Calculations on ThRh2Si2 (I4/mmm) with r2SCAN yield a formation energy per atom of -1.14 eV atom⁻¹.

Calculations on Ti3NbC2 (R-3m) with LDA yield a formation energy per atom of -0.65 eV atom⁻¹.